Simulation summary

Crystal & Space group & Case & Method & Remark & Substitution energy [eV] \\
\hline
Ga3Al3P4As2 & P-4m2 & Sn substituting for Ga (next to 4 As), 1 in 12 & BEEF-vdW & doubtful: it includes the strain energy of another functional's geometry & 1.65 \\
ordered Cd0.25Hg0.25Zn0.5Te & R3m & Zn-site B (site 2 of 2), 1 in 8 & N12 & doubtful: it includes the strain energy of another functional's geometry & 3.28 \\
scandium sesquisulfide & Fddd & Sc-site Pt (site 1 of 2), 1 in 16 & r2SCAN+D3(BJ) & - & 5.85 \\
HfTiIr4Zn2 & P4/mmm & V substituting for Ti, 1 in 4 & PBEsol & - & 1.55 \\
KNaNb2O6 & Pm & Sr substituting for K, 1 in 4 & rMS-RPBEl & doubtful: it includes the strain energy of another functional's geometry & -1.87 \\
In3CuP2S2 & P-4m2 & S-site Bi, 1 in 8 & r2SCAN+rVV10 & - & 2.34 \\
stannite SnHgCu2Se4 & I-42m & Cu-site Pd, 1 in 8 & r2SCAN+D3(BJ)-ATM+SOC & - & 0.74 \\
ordered W0.5Mo0.5S0.5Se1.5 & Pmm2 & S-site P, 1 in 8 & mBEEF & doubtful: it includes the strain energy of another functional's geometry & 1.91 \\
CsCl-type RuSi & Pm-3m & In substituting for Si, 1 in 16 & LDA & - & 2.08 \\
InCaGe & P6_3/mmc & Ca-site Ti (next to 6 Ge), 1 in 12 & r2SCAN & doubtful & 2.81 \\
AlCaB3O7 & Cmme & Al-site Ge, 1 in 4 & HSE06 & - & 6.68 \\
β-AuTi3 & Pm-3n & Ti-site Mo, 1 in 24 & r2SCAN+SOC & - & 0.26 \\
delafossite copper indium oxide & R-3m & In-site Re, 1 in 7 & optB86b-vdW & doubtful: it includes the strain energy of another functional's geometry & 2.60 \\
Ti2CaO4 & Cmcm & Ca-site Hf, 1 in 6 & r2SCAN & doubtful: two programs disagree under PBEsol & 2.04 \\
cubic antiperovskite Ca3GeO & - & Ca-site Ba, 1 in 21 & mBEEF & doubtful: it includes the strain energy of another functional's geometry & 0.84 \\
Co7Ti4Ge6 & Im-3m & Ti-site Ta, 1 in 8 & r2SCAN & doubtful: it includes the strain energy of another functional's geometry & 1.04 \\